Computed values

- tetragonal Hf4TaN4 in I4/m, pair: Hf Ta: PET-MAD scaled to r2SCAN, in a cluster expansion on structures that the potential relaxed and DFT didn't critical temperature for disordering from a machine-learned interatomic potential's cluster expansion, scaled to density functional theory 2510 K, antisite concentration at 1000 K from a DFT-scaled cluster expansion of a machine-learned potential 2.6 %, chemical ordering energy from a cluster expansion fitted to a machine-learning potential and rescaled to DFT 61 meV atom⁻¹
- hexagonal WRu3 in P6_3/mmc: PET-MAD scaled to r2SCAN, in a cluster expansion on structures that the potential relaxed and DFT didn't critical temperature for disordering from a machine-learned interatomic potential's cluster expansion, scaled to density functional theory 1190 K, temperature at which the structure becomes fully disordered in a machine-learning potential's cluster expansion, rescaled to DFT 1210 K, antisite concentration at 1000 K from a DFT-scaled cluster expansion of a machine-learned potential 3.8 %, chemical ordering energy from a cluster expansion fitted to a machine-learning potential and rescaled to DFT 67 meV atom⁻¹
- tetragonal Ag2BeGeSe4 in I-4, pair: Be Ge: PET-MAD scaled to r2SCAN, in a cluster expansion on structures that the potential relaxed and DFT didn't critical temperature for disordering from a machine-learned interatomic potential's cluster expansion, scaled to density functional theory 1850 K, temperature at which the structure becomes fully disordered in a machine-learning potential's cluster expansion, rescaled to DFT 1960 K, antisite concentration at 1000 K from a DFT-scaled cluster expansion of a machine-learned potential 0.0 %, chemical ordering energy from a cluster expansion fitted to a machine-learning potential and rescaled to DFT 46 meV atom⁻¹